Calculated properties

hydroxylated m-HfO2(-111) with terminal and bridging OH coverages of 2.3 and 2.3 nm⁻², surface Hf atom (bonded to 7 O; 1.5 Å below the adsorbate-free surface's top heavy atom) beside intact adsorbed Ti(OMe)4, surface concentration Γ = 0.76 nm⁻² by r2SCAN ΔSCF on r2SCAN+rVV10 geometries (remark: its lab check passed, but had no case like this; a bond of the surface opens; less sure for a transition metal in a compound) → core-level Hf 4f7/2 binding-energy shift (relative to the substrate's own line) -0.14 eV, initial-state part of the Hf 4f7/2 shift (relative to the substrate's own line) -0.33 eV, final-state (screening) part of the Hf 4f7/2 shift (relative to the substrate's own line) 0.19 eV